Calculated properties

Crystal; Symmetry; Method; Result
CeFeBr6; P-31m, trigonal; r²SCAN+U+rVV10; occupied Br 4p band centre relative to the VBM -1.49 eV
FrCOF3; P21/c, monoclinic; r2SCAN; "modulus of the oxygen nuclear quadrupole coupling e²Qq/h 7.26 MHz; O NQR frequency ν_NQR (highest line) 2.18 MHz"
SrGe2B2O8; Pnma; r2SCAN; "effective electron mass in the b direction 0.51 m_0; electron effective mass along [001] 0.53 m_0; effective mass of electrons along the crystallographic a axis 0.57 m_0"
CaSc5Pt6; Cmmm, orthorhombic; r2SCAN; "avg. Bader vol. (Ca) 11.8 Å^3; avg. Bader vol. (Sc) 10.2 Å^3; avg. Bader vol. (Pt) 25.9 Å^3"
InGa9Sn2; P4/mmm; r2SCAN; "Re(ε) at 633 nm -50; imaginary part of the dielectric constant at a wavelength of 633 nm 22"
RaCdOTe; P63mc, hexagonal; r²SCAN+rVV10; effective mass of electrons 0.20 m_0
RbNaAgCl3; P21/m, monoclinic; r²SCAN+rVV10 shifted to the HSE06 gap; "refractive index n for 589 nm light polarised at 37° to the c axis 1.70; index of refraction along b at a wavelength of 589 nm 1.71; refractive index at 589 nm for light polarized at 18° to a 1.72"
Ba2In15Sn2; R-3m, rhombohedral; r2SCAN; "imaginary part of the interband dielectric function at 3 eV 7.9; imaginary part of the interband dielectric function at 5 eV 1.7"